BaAu2Al3 [P6/mmm] by PBEsol => C33 167.9 GPa, C44 46.07 GPa, orientationally averaged unscreened plasma frequency 5.588 eV, intraband plasma energy for polarisation parallel to the basal plane 5.246 eV, intraband plasma energy for polarisation parallel to the c axis 6.215 eV, bulk resistivity × MFP, directional mean 13.49 10⁻¹⁶ Ω m²